{"formula": "Si36N22C28H54 model of a-SiCN:H at 39 at% H", "case": "one NH3 molecule, at the saddle point, passing through a ring of 12 Si, 5 C and 7 N at one cell's bottleneck, centered 1.38 Å from the nearest atom of the glass before gas insertion, closest approach H to H 1.83 Å", "xc": "r2SCAN+rVV10", "remark": "the glass is a bond-switching model; a lower path may be missing", "ω_harm of the guest (7th highest mode, fixed host) [1/cm]": 640, "ω_harm of the guest (8th highest mode, fixed host) [1/cm]": 420, "ω_harm of the guest (9th highest mode, fixed host) [1/cm]": 350, "ω_harm of the guest (10th highest mode, fixed host) [1/cm]": 340, "ω_harm of the guest (11th highest mode, fixed host) [1/cm]": 280}